compound  space group  functional  remark  bulk modulus [GPa]
Co<sub>7</sub>Cu  Imm2, no. 44  MACE-MPA-0 (machine-learned potential)  -  186
YScIn2N4  C2/m  PBEsol  -  182
Ag<sub>2</sub>CuAl<sub>2</sub>  Imm2, no. 44  EAM (force field)  doubtful: it relaxed to a cell whose proportions differ from the given one's by over 8%  117
ordered WS<sub>1.5</sub>Se<sub>0.5</sub>  R3m, no. 160  r²SCAN+D3(BJ)  -  60
Ga<sub>6</sub>PNAs<sub>3</sub>Sb  Pm, no. 6  PBEsol  -  74
Hf<sub>2</sub>Ti<sub>3</sub>CN<sub>4</sub>  I4mm, no. 107  PBEsol  -  274
Ti<sub>4</sub>SnBiN<sub>2</sub>  P-6m2, no. 187  PBEsol  -  145
CoSbO<sub>4</sub>  C2/c, no. 15  PET-OMat-S (machine-learned potential)  -  46
Ni<sub>2</sub>AuIn  P6mm, no. 183  PBEsol  -  129
Ti<sub>6</sub>Mo<sub>2</sub>Al<sub>3</sub>Co  Cmmm, no. 65  EAM (force field)  -  100
SnSi<sub>2</sub>Ge<sub>6</sub>C  Cm, no. 8  r2SCAN  -  81
HfAg4Zn5  P4/mmm  PBEsol  -  117
BaCuCrS<sub>3</sub>  P2<sub>1</sub>/m, no. 11  SevenNet-0 (machine-learned potential)  -  49
Be<sub>2</sub>Mg<sub>5</sub>ZnS<sub>8</sub>  C2, no. 5  MACE-MPA-0 (machine-learned potential)  -  62
ordered SrSe<sub>0.75</sub>Te<sub>0.25</sub>  Pmmm, no. 47  PBEsol  -  42
BaRhCu<sub>2</sub>  R-3m, no. 166  PBEsol  -  72
BaSrCa<sub>2</sub>Zn<sub>2</sub>N<sub>4</sub>  Amm2, no. 38  HSE06  -  70
CoPtCu<sub>2</sub>  P4mm, no. 99  MACE-MPA-0 (machine-learned potential)  -  164
B<sub>2</sub>Si<sub>2</sub>Ge<sub>2</sub>AsP  P-4, no. 81  PET-OMat-S (machine-learned potential)  -  102
Fe2PtNi5  R3m  SevenNet-0 (machine-learned potential)  -  223
PdPt<sub>5</sub>Cu<sub>4</sub>  P2/m, no. 10  PET-OMat-S (machine-learned potential)  -  193
Ba<sub>3</sub>Mg<sub>2</sub>In<sub>7</sub>  R-3m, no. 166  PBEsol  -  39
Cs<sub>2</sub>Ca<sub>2</sub>AsSb  P4mm, no. 99  PET-OMat-S (machine-learned potential)  -  17
RuPd2NiGe2  P42/nmc  PET-OMat-S (machine-learned potential)  -  157
AgCo<sub>4</sub>MnTe<sub>5</sub>Se<sub>3</sub>  Cm, no. 8  MACE-MPA-0 (machine-learned potential)  -  70
NbMo<sub>5</sub>  C2/m, no. 12  PBEsol  -  265
YTi<sub>2</sub>Ru<sub>3</sub>  P4/mmm, no. 123  MACE-MPA-0 (machine-learned potential)  -  164
HfCoSi2  Cmcm  PET-OMat-S (machine-learned potential)  -  165
Ba<sub>2</sub>AuAs  Fm-3m, no. 225  HSE06  -  37
ordered Hg<sub>0.25</sub>Zn<sub>0.75</sub>Te  Cm, no. 8  MACE-MPA-0 (machine-learned potential)  -  42
Ba<sub>2</sub>NiF<sub>6</sub>  P-3m1, no. 164  PBEsol  -  80
Ba<sub>2</sub>Sn<sub>3</sub>O<sub>8</sub>  C2/m, no. 12  MACE-MPA-0 (machine-learned potential)  -  92